low-density a-InGaZnO4 (ρ = 4.75 g/cm³), O atom (bonded to 2 In and 1 Zn; 3.36 Å from the defect) at an O vacancy (charge 0; the missing O was bonded to 2 In and 1 Ga; nearest metals In at 1.7 Å, Ga at 1.7 Å, In at 1.8 Å, Zn at 3.4 Å and In at 3.8 Å) by LAK on r2SCAN geometries (remark: such values missed their lab check; a learned potential made the glass) => quadrupole coupling C_Q of ¹⁷O 2.94 MHz